Calculations on Cu2MoSe4 [I-42m] with r2SCAN+D4 yield an atomic volume of 23.4 Å³/atom.